First-principles data

Formula, Symmetry, System, Functional, Remark, Result
Cr0.25Mn0.75Si, No. 198, random substitutional alloy, r²SCAN, -, mean atomic volume 11.9 Å^3/atom
LaAgZnAs2, P3m1, "(10-12) surface, ending in As over Ag, from the bulk band edges", r²SCAN, -, VBM depth below vacuum 3.98 eV
MgSnAsP, No. 24, substitutional Eu impurity at the Mg site, r²SCAN+rVV10 with HSE06 band edges, -, number of unpaired electrons per defect of charge +1 6; number of unpaired electrons per defect of charge 0 7
La3ONS2, No. 12, "vacant La site, 4i site at (0.2, 0, 0.67)", HSE06, -, trap level E_t − E_v (3+/2+) 0.58 eV; trap depth E_c − E_t (3+/2+) 2.35 eV; trap level E_t − E_v (2+/1+) 0.88 eV; trap depth E_c − E_t (2+/1+) 2.05 eV; trap level E_t − E_v (1+/0) 1.22 eV; trap depth E_c − E_t (1+/0) 1.71 eV
FeMoN2 (0001) surface, No. 194, a half-occupied layer of Fe termination above N, r²SCAN, -, surface energy 2.22 J/m2
DyBi2O4Br (102) surface, No. 123, "O termination above O and Bi, from the bulk band edges", HSE06, 4f levels left out, E_vac − E_CBM 4.03 eV
α-PbO2-type GeO2, -, "vacant Ge site, at the allowed chemical potentials that minimize its formation energy", r²SCAN with HSE06 band edges, further charges may be stable, charge-state +1 formation energy (E_F at the VB maximum) 6.98 eV; charge-state 0 formation energy (E_F at the VB maximum) 8.59 eV; charge-state -1 formation energy (E_F at the VB maximum) 10.41 eV; charge-state -2 formation energy (E_F at the VB maximum) 12.54 eV; charge-state -3 formation energy (E_F at the VB maximum) 14.76 eV; charge-state -4 formation energy (E_F at the VB maximum) 17.71 eV
NiSc7Cl12 (10-10) surface, No. 148, "Cl termination above Cl, Cl, a half-occupied layer of Sc, ScCl, Cl, ScCl and NiSc", r²SCAN, -, perpendicular relaxation of the outermost chlorine atoms away from the slab's central plane -0.07 Å